Computed values

According to HSE06+D3(BJ), TaV3Te8 (space group #166) has a maximum local spin moment of 1.902 μ_B.
At the DFT (PBEsol) level, CaNiPt3O8 (space group R-3m) shows a maximum local spin moment of 1.581 μ_B.
At the PBEsol+SOC level, CoOsF6 (space group R-3) (remark: doubtful: the moment doesn't fit the electron count, so bands are partly filled on this k-mesh) shows a maximum local spin moment of 2.600 μ_B and a max. abs. orbital moment on a single atom of 0.193 μ_B.
According to rVV10, V_Ga^{0} in ordered In0.75Ga0.25Se (space group #160) (32 atoms per supercell) has a maximum local spin moment of 0.102 μ_B.
At the r2SCAN meta-GGA level, an isolated sheet of MgV2Cl6 (space group #12) (1L) (remark: not the ground state) shows a maximum local spin moment of 2.625 μ_B.
According to r²SCAN+rVV10, the (100) surface of Sr2FeReO6 (space group I4/m) (8.3 Å film) (remark: doubtful) has a maximum local spin moment of 3.646 μ_B.
According to PBEsol+U+D3(BJ), NaMgCuF6 (space group #149) has a maximum local spin moment of 1.109 μ_B.
At the HSEsol level, the (100) face of LaCo2AsN (space group #63) (3.7 Å thick film) shows a maximum local spin moment of 1.984 μ_B.